Task: estimate the r²SCAN+rVV10 result for BrLuS (space group P4/nmm).
Answer: net magnetization 0.00 μB/atom

Q: What does r²SCAN+rVV10 give for Cl7Fe2Mn (space group P1)?
A: The net magnetization is 0.40 μB/atom.

Q: What does r2SCAN meta-GGA give for CsHoF4 (space group C2/m) (remark: 4f moments left out)?
A: The net magnetization is 0.00 μB/atom.

Q: What does DFT (PBE) give for GeRb2S3 (space group C2/m)?
A: The net magnetization is 0.00 μB/atom.

Task: estimate the r2SCAN meta-GGA result for BeCaIrO5 (space group C2/c).
Answer: net magnetization 0.00 μB/atom

Q: What does r2SCAN meta-GGA give for GdOs4B4 (space group P42/n)?
A: The net magnetization is 0.71 μB/atom.

Task: estimate the r2SCAN meta-GGA result for hexagonal niobium disilicide.
Answer: net magnetization 0.00 μB/atom

Task: estimate the DFT (PBE) result for gadolinium nitride (GdN) (space group Fm-3m).
Answer: net magnetization 3.50 μB/atom
When it is measured, the saturation moment per atom is 3.5 μB.

Q: What does r²SCAN0 give for strontium fluoroberyllate (SrBeF4) (space group I4_1/amd)?
A: The net magnetization is 0.00 μB/atom.

Task: estimate the r2SCAN meta-GGA result for BrCd4RbS4 (space group P3m1).
Answer: net magnetization 0.00 μB/atom

Task: estimate the rev-vdW-DF2 result for Si2Te (space group Cmcm).
Answer: net magnetization 0.00 μB/atom

Q: What does r2SCAN meta-GGA give for Al2OsRe (space group P4/nmm)?
A: The net magnetization is 0.00 μB/atom.

Q: What does DFT (PBEsol) give for Ga2LaRh3 (space group P6/mmm)?
A: The net magnetization is 0.00 μB/atom.

Q: What does r2SCAN meta-GGA give for BiO6PaRa2 (space group R-3)?
A: The net magnetization is 0.00 μB/atom.

Q: What does r²SCAN+U give for Cl4CsMo (space group Amm2)?
A: The net magnetization is 0.00 μB/atom.

Task: estimate the r2SCAN meta-GGA result for GaH3Rb2 (space group R3m).
Answer: net magnetization 0.00 μB/atom

Task: estimate the r2SCAN meta-GGA result for pyrite-type palladium diarsenide.
Answer: net magnetization 0.00 μB/atom

Task: estimate the r²SCAN+U result for F6MnRu (space group R-3).
Answer: net magnetization 0.00 μB/atom

Task: estimate the r2SCAN meta-GGA result for Ag15Gd4In5 (space group R3m) (remark: the magnetic order is undecided).
Answer: net magnetization 1.23 μB/atom

Q: What does r2SCAN meta-GGA give for Ca9Ge (space group I4/mmm)?
A: The net magnetization is 0.22 μB/atom.

Q: What does r²SCAN+rVV10 give for Rb2AgVSe4 (space group I-42m)?
A: The net magnetization is 0.00 μB/atom.

Q: What does r²SCAN+rVV10 give for N2OW2 (space group R3m)?
A: The net magnetization is 0.00 μB/atom.

Q: What does r²SCAN+rVV10 give for Ba2CuO10Ta3 (space group P4/mmm)?
A: The net magnetization is 0.00 μB/atom.

Q: What does r2SCAN meta-GGA give for Hf2ReTc3 (space group R-3m)?
A: The net magnetization is 0.00 μB/atom.